First-principles data

[r2SCAN meta-GGA] CdPbAs4P10 (Pnma): net magnetic moment μ = 0.00 Bohr magnetons per atom
[r2SCAN meta-GGA] K2Tl10U3O15 (C2/m): net magnetic moment μ = 0.00 Bohr magnetons per atom
[DFT (PBE)] C15 CuBe2: net magnetic moment μ = 0.00 Bohr magnetons per atom
[r2SCAN meta-GGA] DyIr3B2 (P6/mmm) (remark: 4f moments left out): net magnetic moment μ = 0.00 Bohr magnetons per atom